Simulation summary

Formula & Symmetry & Functional & r2SCAN electron mean free path at 300 K [nm] \\
\hline
Y2RhH2 & I4/mmm & phonons alone in r2SCAN, at 300 K & 14.1 \\